DFT results

[r²SCAN+rVV10] Mn2PtAl2 (No. 65): magnetization M = 0.0 μ_B/atom
[r²SCAN+U] Cs9Ni8O17 (Cm) (remark: the magnetic order is undecided): magnetization M = 0.2 μ_B/atom
[r2SCAN] BaNi2Ge (No. 59): magnetization M = 0.0 μ_B/atom
[r²SCAN+rVV10] Mg3W2Cl12 (No. 162): magnetization M = 0.0 μ_B/atom
[PBE] RbLiCrO4 (P31c): magnetization M = 0.0 μ_B/atom
[r2SCAN] NaV2Se4 (No. 58): magnetization M = 0.0 μ_B/atom
[HSEsol] KMgBi (No. 129): magnetization M = 0.0 μ_B/atom
[r2SCAN] NiTiS3 (No. 12): magnetization M = 0.0 μ_B/atom
[r2SCAN] CaCd4Mn2O8 (No. 71): magnetization M = 0.0 μ_B/atom
[PBE+U] Nb2V2O7F5 (No. 1) (remark: the magnetic order is undecided): magnetization M = 0.1 μ_B/atom
[r²SCAN+rVV10] Na7Sb6S13 (No. 2): magnetization M = 0.0 μ_B/atom
[r2SCAN] double perovskite Y2CoRuO6: magnetization M = 0.0 μ_B/atom
[HSE06] SrGaO(BO3) (No. 146): magnetization M = 0.0 μ_B/atom
[PBE] Bi2TeS (No. 156): magnetization M = 0.0 μ_B/atom
[r2SCAN] ZrTiNi (No. 63): magnetization M = 0.0 μ_B/atom
[r²SCAN+rVV10] NiCoTa2Te2 (No. 160) (remark: the magnetic order is undecided): magnetization M = 0.2 μ_B/atom
[r²SCANh] RbAuO2 (No. 15): magnetization M = 0.0 μ_B/atom
[r2SCAN] Np2Zr3Si4 (No. 193): magnetization M = 0.0 μ_B/atom
[PBE] Eu4O3Cl2 (P-3m1): magnetization M = 0.0 μ_B/atom
[r2SCAN] Cu2MoO5 (Cm): magnetization M = 0.0 μ_B/atom
[r2SCAN] WOsB4 (No. 187): magnetization M = 0.0 μ_B/atom
[PBE] Pb2VCl6 (No. 225): magnetization M = 0.0 μ_B/atom
[r2SCAN] LiIn2F7 (No. 39): magnetization M = 0.0 μ_B/atom
[HSE06] β-Li3PO4 (Pmn21): magnetization M = 0.0 μ_B/atom
[r2SCAN] CaPb3S4 (No. 221): magnetization M = 0.0 μ_B/atom
[r²SCAN+U] IrBO3 (R-3c): magnetization M = 0.0 μ_B/atom
[r2SCAN] La3Pd5Si (No. 74): magnetization M = 0.0 μ_B/atom
[PBE] LaPt5As (No. 123): magnetization M = 0.0 μ_B/atom
[PBE] silicon(IV) oxide (No. 43): magnetization M = 0.0 μ_B/atom
[PBE] Li3MnF5 (Cmc21): magnetization M = 0.0 μ_B/atom
[r2SCAN] K4Au3I (R-3m): magnetization M = 0.0 μ_B/atom
[r²SCAN+rVV10] Al3SbO6 (P-3): magnetization M = 0.0 μ_B/atom